First-principles data

oxygen vacancy near the a-SiO2/β-Ga2O3(-201) interface, 5.8 Å into the amorphous SiO2 from interface 2, at a site bonded to 2 Si; DFT-HSE06 (remark: one site in one model); net spin magnetic moment in charge state +2 0.00 Bohr magnetons; minimum Si–Si distance across the vacancy (q = +2) 5.41 Å